ordered In₀.₅Ga₀.₅Bi (110) (space group I4̄2d, tetragonal), film 9.2 angstroms in thickness by DFT-PBEsol → electron affinity 3.9 eV